monoclinic Mo2SSeTe2 in Cm, two-dimensional crystal, 1 layer; rVV10 (remark: doubtful); conduction band minimum below the vacuum level 4.1 eV
rhombohedral Al2As5BIn2(11-20) surface in R3m, 4.0 Å film; TM; conduction band minimum below the vacuum level 3.7 eV
rhombohedral AlInSe3 in R3m, two-dimensional crystal, 1 layer; rVV10 (remark: doubtful); conduction band minimum below the vacuum level 5.4 eV
Br6Ca2Pb, substitutional Se impurity at the Br site (next to 1 Ca and 2 Pb) in a sheet, 1 in 18; HSEsol; conduction band minimum below the vacuum level 6.3 eV
CdPb3SSe3, neutral Pb-on-Cd antisite in a sheet, 32-atom cell; HISS (remark: doubtful); conduction band minimum below the vacuum level 3.1 eV
orthorhombic In5P4Sb(010) surface in Imm2, 10.6 Å film; sX-LDA; conduction band minimum below the vacuum level 4.3 eV
tetragonal ClCsF(110) surface in I4/mmm, 12.0 Å film; DFT-PBEsol; conduction band minimum below the vacuum level 2.9 eV
rhombohedral S2Sn in R-3m, two-dimensional crystal, 3 layers; DFT (LDA); conduction band minimum below the vacuum level 5.5 eV [lab value: S2Sn (P-3m1): electron affinity 4.2 eV]